## orthorhombic In4AlN3Sb2 (Imm2, orthorhombic)
PET-OMat-S (machine-learned potential) results
remark: without LO-TO splitting
highest zone-center phonon frequency: 605 cm⁻¹

## Pb2HgSSe2 (P3m1)
DFT-r2SCAN results
remark: without LO-TO splitting
highest zone-center phonon frequency: 245 cm⁻¹

## hexagonal Ni3InSn2 (P6/mmm, hexagonal)
DFT-HSE06 results
remark: without LO-TO splitting
highest zone-center phonon frequency: 257 cm⁻¹

## tetragonal LaCuAl2Ga (I4mm, tetragonal), biaxial ε∥ = +3%, (001) plane
MACE-MPA-0 (machine-learned potential) results
remark: without LO-TO splitting
highest zone-center phonon frequency: 266 cm⁻¹